DFT results

DFT (PBEsol) run on ZrSnS4 [I-4] finished: ΔE_f = -0.73 eV per atom
r2SCAN meta-GGA run on ZrTaC2 [P-3m1], 3 + 3 superlattice finished: crystallographic density D_x = 10.23 g/cm^3, mean nearest-neighbour (NN) spacing = 2.274 angstrom, unit cell dimension a = 3.238 angstrom, lattice parameter c = 15.88 angstrom, average distance d_avg from Ta to the 6 nearest atoms = 2.253 angstrom, average distance d_avg from Zr to the 6 nearest atoms = 2.330 angstrom
HSE06 hybrid DFT run on MgCo2In [P4/mmm] finished: computed band gap E_g = 0.00 eV
AM05 run on CoB [Pnma] (remark: doubtful: the average over energy may be far from the value at the Fermi level itself, and can even change the other way) finished: DOS within ~0.4 eV of E_F = 0.383 states/eV per atom
DFT-LDA run on AgInSTe [R3m] (remark: doubtful: it includes the strain energy of another functional's geometry) finished: ΔE_f = -0.19 eV per atom
HSE06 hybrid DFT run on VWB4 [Pmmm], 1 + 1 superlattice finished: DOS within ~0.4 eV of E_F = 0.331 states/eV per atom
r²SCAN+D3(BJ) run on Ru4SiGe [Pmc21], 1 + 1 superlattice finished: DOS within ~0.4 eV of E_F = 0.776 states/eV per atom
HISS run on RuPtCoNi2Al3 [R3m], 2 + 2 superlattice finished: computed band gap E_g = 0.00 eV
DFT (PBEsol) run on Mg2Ag2AsP [P4mm], 1 + 1 superlattice finished: B_0 = 82 GPa
DFT (PBEsol) run on PtAuAl [Cmme], 2 + 2 superlattice finished: ΔE_f = -0.56 eV per atom
r2SCAN meta-GGA run on U2AsPS2 [P4/nmm], 1 + 1 superlattice finished: ΔE_f = -1.49 eV per atom
r2SCAN meta-GGA run on BaSrZn4Bi4 [Pmmn], 2 + 2 superlattice finished: crystallographic density D_x = 7.878 g/cm^3, mean nearest-neighbour (NN) spacing = 2.870 angstrom, unit cell dimension a = 4.972 angstrom, unit cell dimension b = 10.91 angstrom, lattice parameter c = 10.27 angstrom, average distance d_avg from Ba to the 16 nearest atoms = 3.754 angstrom